crystal  functional  bond length r(Sc–Br) (reactant 1, reacting bond) [Å]  BO_Mayer(Sc–Br) of the reacting bond in reactant 1  Sc Hirshfeld charge (first reactant) [e]
the gas-phase insertion ScBr3 + SiHCl → Sc(SiHBrCl)Br2  ωB97X-D3(BJ)  2.41  1.12  0.59